{"formula": "Ba2ScO3F", "sg": "P4/nmm", "case": "-2.4% uniaxial strain along [001], other dimensions held", "xc": "r2SCAN", "wavenumber of the lowest-lying optical phonon at the Brillouin zone centre (negative if imaginary) [cm^-1]": 43.21}